Q: What does r2SCAN give for MnSnSb (Fmmm)?
A: The second-order elastic constant C44 is 40.4 GPa, the second-order elastic constant C55 is 7.7 GPa and the second-order elastic constant C66 is 23.3 GPa.